DFT results

H/Si(111) at a coverage of one H on every top-layer Si atom, etch step (*Si)GeH2(OH) + HCl(g) → *SiH + GeH2Cl(OH)(g) (HCl breaking the last Ge-Si back bond), supercell cross-section 1.15 nm² by r2SCAN+rVV10 (remark: its k-points omit Γ, so the gap may be too wide) -> lowest unoccupied level of the slab (after the step, with any gaseous product gone, relative to vacuum) -3.62 eV
Ge(110), with one H on each top Ge atom, etch step (*Ge)(*GeH)2GeF + HF(g) + H2O(g) → (*Ge)(*GeH)GeF2 + *GeH2 + H2O(g) (HF breaking the Ge-Ge chain bond, with H2O as the proton's relay), 1.36 nm² cell by HSE06-D3(BJ)//r2SCAN+rVV10 (remark: its k-points omit Γ, so the gap may be too wide) -> lowest unoccupied level of the slab (after the step, with any gaseous product gone, relative to vacuum) -3.04 eV
a-SiO₂ (4.1 OH/nm²), reaction O-H* + SiH3(NiPr2) → O-SiH2(NiPr2)* + H2 (first ligand exchange), slab area 1.45 nm² per cell by HSE06-D3(BJ)//r2SCAN+rVV10 (remark: one patch of a glass that a learned potential made) -> lowest unoccupied level of the slab (after the step, with any gaseous product gone, relative to vacuum) -1.58 eV